Calculated properties

According to rev-vdW-DF2, the (10-10) surface of Mg3Y3AuCu2 (P-62m) (19.2 Å film) has an E_vac − E_F of 3.21 eV.

According to HSE06, a (100)-oriented surface of AgGa2Rh2 (P4/mbm) (film thickness 7.1 Å) has an E_vac − E_F of 4.39 eV.

At the r2SCAN level, a (110)-oriented surface of Ga3RhSc4 (P4/mmm) (film thickness 7.0 Å) shows an E_vac − E_F of 3.96 eV.

According to mBEEF, a (100)-oriented surface of Ba5Mg (C2/m) (film thickness 13.6 Å) has an E_vac − E_F of 2.45 eV.

At the BEEF-vdW level, a (110)-oriented surface of IrNi4Zn5 (P4/mmm) (film thickness 4.1 Å) shows an E_vac − E_F of 4.67 eV.

According to BLYP+U, the (001) surface of Ti2AlO5 (Cmcm) (19.3 Å film) has an E_vac − E_F of 3.21 eV.

At the PBEsol level, a (10-10)-oriented surface of Fe3SiY2 (P63/mmc) (film thickness 13.2 Å) shows an E_vac − E_F of 3.02 eV.

According to LDA, a nanosheet of S6Se2Sn3Ta (Pm) (1-layer-thick film) (remark: doubtful) has an E_vac − E_F of 5.59 eV.

At the HSEsol level, a nanosheet of NbS2 (P-6m2) (layer count 2) shows an E_vac − E_F of 6.40 eV.

According to HSE06, a (10-10)-cut slab of CoFe3Ta2 (roughly 12 angstroms thick, using the ordered phase's crystallographic axes) (remark: doubtful) has an E_vac − E_F of 4.31 eV.

At the r2SCAN level, a (100)-oriented surface of Ag2AuSe4Si (I-42m) (film thickness 5.8 Å) shows an E_vac − E_F of 5.99 eV.

According to HSE06, a (010)-oriented surface of CoNiZr2 (P21/m) (film thickness 8.0 Å) has an E_vac − E_F of 3.94 eV.

According to PBEsol, a (0001)-oriented surface of Mg3YZn3 (P63/m) (film thickness 9.1 Å) has an E_vac − E_F of 3.73 eV.

According to r2SCAN, a (110)-oriented surface of NiPd2Te4 (C2/m) (film thickness 7.6 Å) has an E_vac − E_F of 4.80 eV.

At the LDA level, the (101) surface of U2SbN2 (I4/mmm) (3.6 Å film) shows an E_vac − E_F of 2.73 eV.

At the LDA level, a (110)-oriented surface of Ca5In4Zn (P4/mmm) (film thickness 8.0 Å) (remark: doubtful: the cells may differ in a second way, such as a distortion that only some of them made, so their differences needn't come from the stated change) shows an E_vac − E_F of 3.05 eV.

According to WC, a nanosheet of Se10Sn4V (C2/m) (1-layer-thick film) has an E_vac − E_F of 5.61 eV.

At the r2SCAN level, the (10-11) surface of Pt4Cu (R-3m) (7.1 Å film) shows an E_vac − E_F of 5.55 eV.

According to r²SCAN+D4, a (001)-oriented surface of Al (P4132) (film thickness 6.9 Å) has an E_vac − E_F of 4.19 eV. In the lab, Al (fcc, Fm-3m) shows a work function of 4.41 eV ((001) face).

At the HSE06 level, a nanosheet of Mo3Se8Ta (Pm) (1-layer-thick film) shows an E_vac − E_F of 5.52 eV.

At the r2SCAN level, a (10-10)-oriented surface of CoIr5 (P-62m) (film thickness 8.1 Å) (remark: not the ground state; doubtful) shows an E_vac − E_F of 4.97 eV.

At the PBEsol level, a (001)-cut slab of MgZr (thickness ≈ 10 Å, indexed as {100} in the underlying cubic cell, Cd substituted for the outermost Mg) shows an E_vac − E_F of 3.78 eV.

At the PBEsol level, the (101) surface of Ca5Ga (P4/mmm) (10.9 Å film) shows an E_vac − E_F of 2.78 eV.

According to HISS, a (10-10)-oriented surface of CdEuSn (P63mc) (film thickness 12.7 Å) has an E_vac − E_F of 4.56 eV.